{"compound": "PdNb2S6", "space_group": "C2/m", "system": "neutral native palladium interstitial, 27 atoms/cell", "method": "LDA", "density of states within about 0.4 eV of the Fermi level [states/eV per atom]": 0.257}
{"compound": "Ga2Al2AsSb3", "space_group": "Pmm2", "method": "HSE06", "theoretical widest gap near the Fermi level [eV]": 0.848, "theoretical gap between filled and empty levels [eV]": 0.848}
{"compound": "Mg5Al9", "space_group": "R-3m", "method": "r2SCAN", "lattice constant a [Å]": 5.358, "lattice constant c [Å]": 32.18}
{"compound": "Mo8Ru", "space_group": "I4/mmm", "method": "v2-sregTM", "density of states within about 0.4 eV of the Fermi level [states/eV per atom]": 0.851}
{"compound": "monoclinic Nb6C5", "space_group": "C2/m", "system": "niobium-site sodium (site 1 of 2), substituted fraction x = 1/18", "method": "HSE06", "substitution energy [eV]": 4.06}
{"compound": "ZnSnAsSb", "space_group": "Cc", "system": "(010) face, 8.6 Å thick film", "method": "r2SCAN", "theoretical band gap [eV]": 0.52}
{"compound": "Fe8Al", "space_group": "I4/mmm", "method": "r2SCAN", "density of states within about 0.4 eV of the Fermi level [states/eV per atom]": 0.696, "spin polarisation near the Fermi level [%]": -49.10, "largest spin moment on one atom [μB]": 2.720}
{"compound": "TaPt9Cu2", "space_group": "P4/mmm", "system": "tantalum-site molybdenum, substituted fraction x = 1/4", "method": "PET-OMAD-S (machine-learned potential)", "substitution energy [eV]": 2.03}
{"compound": "Mg2CdHgTe4", "space_group": "P3m1", "method": "r2SCAN", "hole mass (harmonic mean over directions) [m_e]": 0.240}
{"compound": "TaAu5", "space_group": "P-62m", "system": "(10-10) face, 17.1 Å thick film", "method": "r2SCAN+SOC", "work function [eV]": 5.22}
{"compound": "TiNb2Si2", "space_group": "P4/mbm", "method": "PET-MAD-S 1.6 (machine-learned potential)", "bulk modulus [GPa]": 159}
{"compound": "Heusler NbCo2Al", "system": "niobium-site antimony, substituted fraction x = 1/8", "method": "r2SCAN", "density of states within about 0.4 eV of the Fermi level [states/eV per atom]": 0.239, "spin polarisation near the Fermi level [%]": 95.37, "net spin moment of the cell [μB]": 16, "largest spin moment on one atom [μB]": 1.253}
{"compound": "HfCu2In", "space_group": "Fm-3m", "system": "(110) face, 4.5 Å thick film", "method": "LDA", "theoretical band gap [eV]": 0.00}
{"compound": "MgI2", "space_group": "P3m1", "system": "S substituting for I (site 3 of 6), 1 in 24", "method": "rVV10", "net spin moment of the cell [μB]": 1, "largest spin moment on one atom [μB]": 0.469}
{"compound": "CdZn5S5Se", "space_group": "Cm", "system": "neutral sulfur vacancy (site 2 of 5), 36-atom supercell, referenced to the pure elements", "method": "r2SCAN", "defect formation energy [eV]": 3.90}
{"compound": "wurtzite InN", "space_group": "P63mc", "system": "indium-site manganese, doped with 4.17% manganese", "method": "r2SCAN+rVV10", "remark": "doubtful: the moment doesn't fit the electron count, so bands are partly filled on this k-mesh", "net spin moment of the cell [μB]": 3.75, "largest spin moment on one atom [μB]": 3.238}
{"compound": "BaSrCd2", "space_group": "R3m", "method": "r2SCAN+SOC", "theoretical band gap [eV]": 0.00}
{"compound": "Co3Ni3Cu", "space_group": "P63/m", "system": "(10-10) face, 11.3 Å thick film", "method": "r2SCAN", "net moment [μB per atom]": 1.14}
{"compound": "Ti2TaMoCo8", "space_group": "Pmm2", "method": "r2SCAN", "density of states within about 0.4 eV of the Fermi level [states/eV per atom]": 1.049, "spin polarisation near the Fermi level [%]": -17.82, "largest spin moment on one atom [μB]": 1.508}
{"compound": "MgMnSn4", "space_group": "Fmmm", "system": "neutral manganese vacancy, 24 atoms/cell", "method": "HISS", "density of states within about 0.4 eV of the Fermi level [states/eV per atom]": 0.410, "spin polarisation near the Fermi level [%]": -2.82, "net spin moment of the cell [μB]": 3.587, "largest spin moment on one atom [μB]": 4.268}
{"compound": "Mg4AlSn", "space_group": "P4/mmm", "system": "(101) face, 3.9 Å thick film", "method": "HSE06", "remark": "doubtful: it includes the strain energy of another functional's geometry", "surface energy [J/m²]": 0.57}
{"compound": "HfTi2VSe8", "system": "two-dimensional structure", "method": "HSE06", "remark": "doubtful: the cells may be in different spin or electronic states, so their differences needn't come from the stated change", "largest spin moment on one atom [μB]": 1.834}
{"compound": "LaIr2CoAl4", "space_group": "R-3m", "method": "HSE06", "density of states within about 0.4 eV of the Fermi level [states/eV per atom]": 0.303}
{"compound": "Mn4Fe4Co", "space_group": "I4/mmm", "method": "PET-OMat-S (machine-learned potential)", "volume [Å³ per atom]": 11.2}